Calculated properties

MACE-MPA-0 (machine-learned potential) run on trigonal Al2 Co2 Si1 (P-3m1, no. 164) finished: elastic constant C44 = 104.3 GPa, Poisson's ratio (Hill average) = 0.278, longitudinal speed of sound in a polycrystal = 7.785 km/s, transverse speed of sound in a polycrystal = 4.319 km/s, elastic Debye temperature = 609.5 K
PBEsol run on CsAuZnSe2 (Cmme) finished: calculated smallest direct gap = 1.735 eV
r2SCAN run on tetragonal Co1 Fe3 Ni6 Pd2 (P4mm, no. 99), biaxially strained by +1.5% in the (110) plane finished: lattice constant a = 3.639 Å, lattice constant c = 10.83 Å, density = 9.170 g/cm³, mean distance to the nearest neighbour = 2.507 Å, shortest distance from Pd to its first shell of neighbours = 2.542 Å, longest distance from Pd to its first shell of neighbours = 2.699 Å
PBEsol run on VZn5Ag2 (I4/mmm), on the lattice of VAu5Ag2 finished: density of states within about 0.2 eV of the Fermi level = 0.426 states/eV per atom, spin polarisation near the Fermi level = -41.11 %, largest spin moment on one atom = 0.929 μB
HSE06 run on monoclinic Cd2 Mg1 S1 Se2 (Cm, no. 8) finished: mean distance from the Mg site to its 4 nearest neighbours = 2.544 Å
r2SCAN run on Hf8NiPd (P4/mmm), +2% uniaxial strain along [110] finished: volume = 20.1 Å³/atom
r2SCAN run on RuCo4Ni3 (Pmm2) (remark: doubtful) finished: shear modulus (Hill average) = 87.16 GPa, Young's modulus (Hill average) = 230.6 GPa, Poisson's ratio (Hill average) = 0.323, longitudinal speed of sound in a polycrystal = 5.908 km/s, transverse speed of sound in a polycrystal = 3.022 km/s, elastic Debye temperature = 451.1 K
HSE06 run on MnZn2InN (P4/mmm), on the lattice of MnCo2InN finished: magnetic moment = 0.60 μB/atom
PBEsol run on monoclinic Co2 Fe2 Ni5 Pt4 (Cm, no. 8) finished: magnetic moment = 1.07 μB/atom
HSE06 run on Zn5In2S8 (I-4m2), +0.8% uniaxial strain along [110] finished: volume = 22.0 Å³/atom
HSE06 run on cubic F6 Ga1 K2 Li1 (Fm-3m, no. 225), at 10 GPa finished: calculated band gap = 9.66 eV
PET-OMat-S (machine-learned potential) run on tetragonal Fe2 Hf3 Ni1 (I4/mmm, no. 139), 67% unlike-species pairs, I4/mmm ordering finished: formation energy = -0.35 eV/atom
TPSS run on cubic Bi1 Br6 Cs2 In1 (Fm-3m, no. 225), +2% (001) biaxial strain, out-of-plane dimension fixed finished: calculated smallest direct gap = 1.220 eV
TM run on rhombohedral ordered Sn0.4Si0.2Ge0.4 (R3m, no. 160), +2.4% (0001) biaxial strain, out-of-plane dimension fixed finished: density of states within about 0.2 eV of the Fermi level = 0.080 states/eV per atom
LDA run on RbAlSbH (P63mc) finished: electron effective mass = 0.38 m_e
MACE-MPA-0 (machine-learned potential) run on triclinic Ba1 La1 Nb1 O6 Zn1 (P1, no. 1) finished: formation energy = -2.83 eV/atom
rev-vdW-DF2 run on tetragonal Cl (I4/mmm, no. 139) finished: density of states within about 0.2 eV of the Fermi level = 0.447 states/eV per atom, mean Fermi velocity = 11.20 10⁵ m/s
PET-OMat-S (machine-learned potential) run on cubic Si1 V1 (P213, no. 198) finished: formation energy = -0.43 eV/atom
sX-LDA run on tetragonal As3 Be4 Cs1 (P4/mmm, no. 123) finished: calculated band gap = 0.85 eV
HSE06 run on Ag2ZnGeSe3Te (Cm) finished: calculated smallest direct gap = 0.551 eV
r2SCAN run on Fe14CoCd (Cmmm), -1.2% biaxial strain in the (001) plane finished: magnetic moment = 2.43 μB/atom
PBEsol0 run on 4H-Ge, +1.5% shear, axes [0001] and [11-20] finished: calculated band gap = 1.04 eV
PBEsol run on cubic Ag1 Cl6 Fr1 K1 Lu1 (F-43m, no. 216) finished: hole mass (harmonic mean over directions) = 0.791 m_e, median energy of the optical transitions = 8.533 eV
LAK run on tetragonal Au2 Cu1 Ta1 (P4/mmm, no. 123) (remark: doubtful: it includes the strain energy of another functional's geometry) finished: formation energy = 0.04 eV/atom